First-principles data

Compound; Space group; Case; Method; Remark; Result
PdTa2Se6; C2/m; on the lattice of PdV2Se6; r²SCAN+D3(BJ); -; "⟨dNN⟩ 2.524 Å; mean Ta-site bond distance (CN = 6) 2.566 Å"
HfNi6Al; Amm2; on the lattice of HfPd6Al; r²SCAN; -; "⟨dNN⟩ 2.711 Å; mean Ni-site bond distance (CN = 12) 2.780 Å"
orthorhombic In₃Al₂B₃P₈; P222; +2% biaxial strain in the (010) plane, other dimensions held; r²SCAN; -; "⟨dNN⟩ 2.207 Å; shortest P nearest-neighbour distance 2.038 Å; longest P bond length in the first coordination shell 2.504 Å"
rhombohedral Sb₂Se₂Te; R3̄m; +2% uniaxial strain along [0001], other dimensions held; HSE06+D3; -; "⟨dNN⟩ 2.859 Å; shortest Te nearest-neighbour distance 3.132 Å; longest Te bond length in the first coordination shell 3.132 Å"
ZrSeTe; I212121; +1% uniaxial strain along [010], other dimensions held; HSE06; -; "⟨dNN⟩ 2.604 Å; shortest Se nearest-neighbour distance 2.530 Å; longest Se bond length in the first coordination shell 2.530 Å"
triclinic Ba₃PbW₂O₆F₈; P1; on the lattice of Ba3CaW2O6F8; r²SCAN; -; "⟨dNN⟩ 2.145 Å; mean Pb-site bond distance (CN = 8) 2.639 Å"
triclinic Ti₉O₁₇; P1̄; +2% biaxial strain in the (010) plane, other dimensions held; r²SCAN; -; "⟨dNN⟩ 1.911 Å; shortest O nearest-neighbour distance 1.840 Å; longest O bond length in the first coordination shell 2.205 Å"
tetragonal V₁₀FeCo; I4/mmm; on the lattice of Nb10FeCo; r²SCAN; doubtful; "⟨dNN⟩ 2.791 Å; average distance from the V site to its first coordination shell 2.966 Å"
Pt2AgAuGa4; Pm; +2% biaxial strain in the (010) plane, other dimensions held; r²SCAN; -; "⟨dNN⟩ 2.556 Å; shortest Pt nearest-neighbour distance 2.498 Å; longest Pt bond length in the first coordination shell 2.631 Å"
monoclinic CH₃F; P2₁/c; at 2 GPa; rVV10; -; "⟨dNN⟩ 1.160 Å; shortest F nearest-neighbour distance 1.433 Å; longest F bond length in the first coordination shell 1.433 Å"
orthorhombic RhSn₂; Cmce; +2% biaxial strain in the (010) plane, other dimensions held; r²SCAN; -; "⟨dNN⟩ 2.793 Å; shortest Rh nearest-neighbour distance 2.792 Å; longest Rh bond length in the first coordination shell 2.957 Å"
tetragonal Ga₂GeTe₄; I4̄m2; on the lattice of Sc2GeTe4; r²SCAN; -; "⟨dNN⟩ 2.841 Å; mean Ga-site bond distance (CN = 6) 2.912 Å"
rhombohedral AgSb₂Se₄; R3̄m; on the lattice of AgSb2Te4; r²SCAN+D3(BJ); -; "⟨dNN⟩ 2.829 Å; average distance from the Se site to its first coordination shell 2.878 Å"
tetragonal TiGeSe; P4/nmm; +1% uniaxial strain along [100], other dimensions held; r²SCAN; -; "⟨dNN⟩ 2.666 Å; shortest Ti nearest-neighbour distance 2.718 Å; longest Ti bond length in the first coordination shell 2.838 Å"
orthorhombic Cu₂Al; Immm; -; PBEsol; -; "⟨dNN⟩ 2.524 Å; unit-cell parameter a 2.891 Å; b-axis length 3.157 Å; lattice parameter c 8.065 Å; mean Cu-site bond distance (CN = 12) 2.614 Å"
chalcopyrite CuAlS₂; -; +2.25% shear strain between [100] and [001]; HSE06; -; "⟨dNN⟩ 2.273 Å; shortest S nearest-neighbour distance 2.253 Å; longest S bond length in the first coordination shell 2.331 Å"